{"formula": "TiIrZn", "sg": "P63/mmc", "xc": "r2SCAN", "energy of formation [eV/atom]": -0.53}
{"formula": "ZrNbGa", "sg": "I4/mmm", "xc": "r2SCAN", "energy of formation [eV/atom]": -0.51}
{"formula": "silicon monoarsenide", "sg": "P-3m1", "xc": "r2SCAN+D4", "energy of formation [eV/atom]": -0.10}
{"formula": "ScZr2Co", "sg": "Pnma", "xc": "r2SCAN", "energy of formation [eV/atom]": -0.12}
{"formula": "Ni27CdSi26", "sg": "Pm-3m", "xc": "r2SCAN", "energy of formation [eV/atom]": -0.24}
{"formula": "Cs2Ag3Bi2", "sg": "R-3m", "xc": "r2SCAN", "energy of formation [eV/atom]": -0.08}
{"formula": "Na6Zn4O6(O2)", "sg": "P-1", "xc": "r2SCAN+rVV10", "energy of formation [eV/atom]": -1.46}
{"formula": "Fe5Pd", "sg": "Cmmm", "xc": "r2SCAN", "energy of formation [eV/atom]": -0.02}
{"formula": "Sr3PdAs2", "sg": "Pnma", "xc": "r2SCAN+rVV10", "energy of formation [eV/atom]": -1.19}
{"formula": "CsCdAuS2", "sg": "Cmme", "xc": "r2SCAN", "energy of formation [eV/atom]": -0.89}
{"formula": "U2Os3Al", "sg": "R-3m", "xc": "r2SCAN", "energy of formation [eV/atom]": -0.30}
{"formula": "LaPd5", "sg": "P6/mmm", "xc": "r2SCAN", "energy of formation [eV/atom]": -0.59}